DFT results

gas-phase EI fragmentation SeF₅ + e⁻ → [SeF₄]⁺ + F + 2e⁻ / r2SCAN-D4//ωB97X-D3(BJ) (remark: not checked against measurements) / minimum energy thermochemically required for the reaction at 0 K: 13.69 eV
the gas-phase dissociative electron attachment e⁻ + BH2 → BH + H⁻ / CCSD(T)//ωB97X-D3(BJ) (remark: not checked against measurements) / minimum energy thermochemically required for the reaction at 0 K: 2.67 eV
the gas-phase ion-pair formation e⁻ + PtO(OH) → PtO⁺ + OH⁻ + e⁻ / r2SCAN-D4//ωB97X-D3(BJ) (remark: not checked against measurements) / minimum energy thermochemically required for the reaction at 0 K: 11.98 eV
gas-phase dissociative ionization e⁻ + BCl(NMe2) → BCl⁺ + NMe2 + 2 e⁻ / r2SCAN-D4//ωB97X-D3(BJ) (remark: not checked against measurements) / minimum energy thermochemically required for the reaction at 0 K: 13.41 eV
gas-phase EI fragmentation MoFCl₂ + e⁻ → [MoCl₂]⁺ + F + 2e⁻ / PBE0-D3(BJ)//ωB97X-D3(BJ) (remark: not checked against measurements) / minimum energy thermochemically required for the reaction at 0 K: 13.75 eV
gas-phase dissociative electron attachment e⁻ + Hf(EtCp)(NMe2)3 → Hf(NMe2)3 + EtCp⁻ / PBE0-D3(BJ)//ωB97X-D3(BJ) (remark: not checked against measurements) / minimum energy thermochemically required for the reaction at 0 K: 2.57 eV
gas-phase DEA reaction ScH₃ + e⁻ → ScH₂⁻ + H / PBE0-D3(BJ)//ωB97X-D3(BJ) (remark: not checked against measurements) / minimum energy thermochemically required for the reaction at 0 K: 2.07 eV
gas-phase DI process e⁻ + MoCl₂(CO) → 2e⁻ + MoCl₂⁺ + CO / CCSD(T)//ωB97X-D3(BJ) (remark: not checked against measurements; a ground state's spin is unsure) / minimum energy thermochemically required for the reaction at 0 K: 9.59 eV